## ordered GaP0.5Sb0.5 (C2/m)
PET-OMAD-S (machine-learned potential) results
remark: doubtful
ΔE_f: -0.04 eV per atom

## BaCaPd2O6 (Amm2)
HSE results
ΔE_f: -1.34 eV per atom

## ordered Mg0.75Zn0.25O (P3m1)
r²SCAN results
ΔE_f: -2.59 eV per atom

## Zr2AgGa (P4/mmm)
HSE results
ΔE_f: -0.31 eV per atom

## KLi2SbS4 (I-42m)
PET-OMat-S (machine-learned potential) results
ΔE_f: -0.88 eV per atom

## Cd2Zn5S7 (R3m)
r²SCAN results
ΔE_f: -0.92 eV per atom

## AlGeSb (P-3m1)
GGA-PBEsol results
ΔE_f: 0.05 eV per atom

## LaZr2CoIr (Cmcm)
BLYP results
remark: doubtful: it includes the strain energy of another functional's geometry
ΔE_f: -0.63 eV per atom

## FePb2 (P42/mnm)
HSE results
remark: not the ground state
ΔE_f: 0.39 eV per atom

## K2BaSnI6 (R3)
SG4 results
remark: doubtful: it includes the strain energy of another functional's geometry
ΔE_f: -1.34 eV per atom

## Sr2AuSb (P4/mmm)
vdW-DF3-opt2 results
ΔE_f: -0.92 eV per atom

## KRbGa2F6 (P1)
PET-MAD-S 1.6 (machine-learned potential) results
ΔE_f: -2.81 eV per atom

## LaRhGa3 (I4mm)
r²SCAN results
ΔE_f: -0.77 eV per atom

## K6Au4BrCl (I4/mmm)
PBEsol+D3 results
ΔE_f: -0.71 eV per atom

## Mg2Pd3Zn (P4/mmm)
MACE-MPA-0 (machine-learned potential) results
remark: doubtful: it relaxed to a cell whose proportions differ from the given one's by over 8%
ΔE_f: -0.68 eV per atom

## InAl4N3As2 (I-4m2)
DFT-LDA results
ΔE_f: -0.81 eV per atom

## Au5Si (P-62m)
DFT-LDA results
remark: doubtful: it includes the strain energy of another functional's geometry
ΔE_f: 0.06 eV per atom

## Hf2CoPdGe2 (P3m1)
r2SCAN+rVV10 results
ΔE_f: -0.68 eV per atom

## Ir4NbV3 (I4/mmm)
r2SCAN+rVV10 results
ΔE_f: -0.53 eV per atom

## Y3NbRu4 (P4/mmm)
r²SCAN results
ΔE_f: -0.35 eV per atom

## Ca2PN3 (Cmc21)
r²SCAN results
ΔE_f: -1.27 eV per atom

## Hf2Au3Li (P4mm)
r²SCAN results
ΔE_f: -0.43 eV per atom

## Cs2TaBiO6 (Fm-3m)
LAK results
remark: doubtful: it includes the strain energy of another functional's geometry
ΔE_f: -1.90 eV per atom

## Pt5PdGe2Si (Amm2)
SevenNet-0 (machine-learned potential) results
ΔE_f: -0.51 eV per atom

## Cu2CdCl4 (P-42m)
GGA-PBEsol results
ΔE_f: -0.70 eV per atom

## MgAu5Al (P4/mmm)
PET-OMat-S (machine-learned potential) results
ΔE_f: -0.39 eV per atom

## HfV2C2 (R-3m)
optB88-vdW results
remark: doubtful: it includes the strain energy of another functional's geometry
ΔE_f: -0.68 eV per atom

## HfZr2MoN4 (P2/m)
r²SCAN results
ΔE_f: -1.53 eV per atom

## ordered Mg0.2Zn0.8O (I4/m)
SevenNet-l3i5 (machine-learned potential) results
ΔE_f: -1.58 eV per atom

## CaGe2O5 (P-1)
GGA-PBEsol results
ΔE_f: -2.17 eV per atom

## LaAgGa2Al (I-4m2)
r²SCAN results
ΔE_f: -0.57 eV per atom

## SrSn5 (P6/mmm)
MACE-MPA-0 (machine-learned potential) results
ΔE_f: -0.26 eV per atom